Computed values

At the r²SCAN-D4//ωB97X-D3(BJ) level, electron-impact ion-pair formation from gas-phase Ag(NH<sub>3</sub>) giving NH<sub>3</sub>⁺ + Ag⁻ (remark: not checked against measurements) shows a thermodynamic threshold energy at 0 K of 9.03 eV.

According to HSE06, interstitial H in amorphous In-Ga-Zn oxide (In:Ga:Zn = 2:1:3) (mean over samples) (remark: a learned potential made the glass; not checked against measurements; the RPA puts such levels lower in energy) has a (+1/-1) transition level below the conduction band minimum (most stable site for each charge state, hydride only for charge -1) of -1.00 eV.

At the r2SCAN level, an O atom (bonded to 3 Ga and 1 Zn; 3.10 Å from the defect) at interstitial H (charge -1; as a hydroxyl; nearest metals Zn at 2.5 Å, Ga at 2.8 Å, In at 2.9 Å, Zn at 3.0 Å and Ga at 3.1 Å) in amorphous InGaZnO<sub>4</sub> cooled from the melt at 270 K/ps (remark: such values missed their lab check; a learned potential made the glass; metals trap two of the electrons, and in HSE06 such forms are almost never as stable as charge +1; includes a lasting rearrangement of the glass) shows a ¹⁷O NMR quadrupolar coupling parameter C_Q of 3.46 MHz and a quadrupolar asymmetry parameter η<sub>Q</sub> of 0.51.

According to r2SCAN, (0001) cleavage with H occupying interstitial sites on the fracture plane in CSi [P6<sub>3</sub>mc] (4H polytype, 12.2 H per nm² or 1 per primitive cell of the plane, neutral cell, cut between atomic planes 1.89 Å apart, with Si outermost on one side and C on the other, with H in the crystal before cleaving) (remark: the guests by themselves already part the crystal) has a Bader charge on H of 0.03 e, a minimum H-C distance of 1.104 angstrom, a local magnetic moment on H of 0.00 Bohr magnetons and a length increase ΔL perpendicular to the sheet of 2.40 angstrom.

At the r2SCAN level, HfNiP [Pnma] (r2SCAN structure, axes b < a < c) shows a ρλ along the a axis at constant λ of 15.0 ×10⁻¹⁶ Ω m², a resistivity–mean free path product for transport along b, constant-λ approximation of 28.6 ×10⁻¹⁶ Ω m², a (ρ₀λ)_c, constant mean free path of 22.7 ×10⁻¹⁶ Ω m² and a ρλ (constant λ, from direction-averaged σ) of 20.6 ×10⁻¹⁶ Ω m².

According to rev-vdW-DF2, ethanol adsorbed on clean Cu(111) (non-dissociative adsorption, θ = 1.14 nm⁻²) has a shortest bond from adsorbate O to surface Cu of 2.21 angstrom.

According to RPBE on rescaled rev-vdW-DF2 geometries, Ti(0001) with one Ti atom 4.5 Å below the surface replaced by As (remark: the same calculation in rev-vdW-DF2 missed its lab check on pure metals; magnetic, but relaxed without spin) has a formation energy of substitutional As at the Ti site relative to AsH<sub>3</sub>(g) − 3/2 H<sub>2</sub>(g) and Ti(s) of -1.96 eV.

According to r2SCAN, MgCo6Ge6 [P6/mmm] (r2SCAN structure) has an average Fermi velocity of 5.19 ×10⁵ m/s.

According to r²SCAN+rVV10, one H2O molecule in porous organosilica glass (SiCOH) with Me/Si = 2/3 (simulation cell: Si<sub>27</sub>C<sub>18</sub>O<sub>45</sub>H<sub>54</sub>) (at the saddle point of the hop through one cell's limiting aperture, centered 2.9 Å from the closest atom of the undeformed glass, nearest contact H–O 2.08 Å) (remark: the glass is a bond-switching model; a lower path may be missing) has an ω<sub>harm</sub> of the guest (highest mode, fixed host) of 3850 cm⁻¹, a 2nd highest harmonic frequency of the guest (host atoms fixed) of 3750 cm⁻¹, a 3rd highest harmonic normal-mode frequency of the gas species with the glass network fixed of 1630 cm⁻¹, a 4th highest harmonic frequency of the guest (host atoms fixed) of 420 cm⁻¹, a 5th highest harmonic frequency of the guest (host atoms fixed) of 210 cm⁻¹ and a 6th highest harmonic frequency of the guest (host atoms fixed) of 150 cm⁻¹.

According to r2SCAN, Ca<sub>5</sub>Pt<sub>3</sub> [I4/mcm] has a length of lattice vector a of 11.415 angstrom and a unit-cell edge length c of 5.948 angstrom.

According to r²SCAN + Boltzmann transport with a constant relaxation time, C14 Laves phase CaCd<sub>2</sub> (relaxed using the r2SCAN functional) (remark: this method missed its lab check on Hall coefficients for a constant mean free path) has an ordinary Hall coefficient R<sub>0</sub> at 295 K in a weak field parallel to a (negative for electron-like carriers) of 8.32 ×10⁻¹⁰ m³/C, a 295 K low-field ordinary Hall coefficient (B along c, electrons negative, holes positive) of 2.79 ×10⁻¹⁰ m³/C and an ordinary R<sub>H</sub> at 295 K (low-field limit, directional average, negative if electron-like) of 6.47 ×10⁻¹⁰ m³/C.

At the PBE0-D3(BJ)//ωB97X-D3(BJ) level, dissociative electron attachment to gas-phase SiCl<sub>2</sub>Br<sub>2</sub> yielding Cl⁻ and SiClBr<sub>2</sub> (remark: not checked against measurements) shows a thermodynamic threshold energy at 0 K of 0.91 eV.